Simulation summary

PBE+D3(BJ) predicts that the (0001) surface of beta-Si3N4 (P63/m) (4.4 Å film) has an electron affinity χ of 4.6 eV. As measured, Si3N4 (amorphous) has an electron affinity of 2.1 eV.